crystal & system & theory & remark & d(Si–N) at the TS (bond formed) [Å] & TS distance between the two H atoms that become bonded [Å] & TS bond length of the Si–H bond that is cleaved [Å] & TS bond length of the N–H bond that is cleaved [Å] & lower bound on the magnitude of the imaginary frequency at the transition state [cm^-1] \\
\hline
otherwise clean AlN(10-10) & reaction SiH4(g) + NH2* → NH(SiH3)* + H2(g) (exchange with a surface group; the two bonds swap partners) at a surface Al atom, a neighbouring N bears H, 1.23 nm² cell & r2SCAN+rVV10 & other bonds change too & 1.79 & 1.12 & 1.92 & 1.24 & 1487 \\